DFT results

We ran PBEsol on the neutral V<sub>Zn</sub> defect (site 2 of 4) in rhombohedral ordered Mg<sub>0.2</sub>Zn<sub>0.8</sub>O [No. 160] (30-atom cell) (remark: doubtful: the moment doesn't fit the electron count, so bands are partly filled on this k-mesh) and found that its net spin magnetisation per cell is 1.839 μ_B and its largest single-site spin moment (m<sub>max</sub>) is 0.305 μ_B.

We ran LDA on rhombohedral PbAl<sub>2</sub>SnO<sub>6</sub> [No. 146] and found that its calculated bandgap energy is 1.2 eV.

We ran r2SCAN+rVV10 on the neutral V<sub>Mn</sub> defect in hexagonal MnB<sub>2</sub> [No. 191] (24-atom cell) and found that its DOS near E<sub>F</sub> (about ±0.4 eV) is 0.215 states/eV per atom, its spin polarization ratio near the Fermi energy is 19.06 %, its net spin magnetisation per cell is 3.918 μ_B and its largest single-site spin moment (m<sub>max</sub>) is 2.938 μ_B.

When tetragonal ordered W<sub>0.5</sub>Mo<sub>0.5</sub>O<sub>3</sub> [No. 99] is calculated with PBE, the a-axis length is 5.331 Å and the c-axis lattice parameter is 4.066 Å.